DFT results

## (11-20)-oriented rhombohedral Al1 As3 Ga4 P2 surface [R3m, rhombohedral], 7.8 Å thin film
HSE06 results
calculated bandgap: 1.70 eV